* bare Ru(0001) surface, surface Ru atom (bonded to 9 Ru, and to Ga of the adsorbate; level with the adsorbate-free surface's top heavy atom; one of 3 alike) beside reacted GaMe3 (split into CH3Ga (on Ru) and 2 × CH3 (on Ru)), surface coverage 0.99 nm⁻²: r²SCAN+rVV10 (remark: other products may be lower) shortest bond length Ru-Ru 2.58 Å, longest bond length Ru-Ru 2.75 Å, bond length Ru-Ga (to the adsorbate) 2.52 Å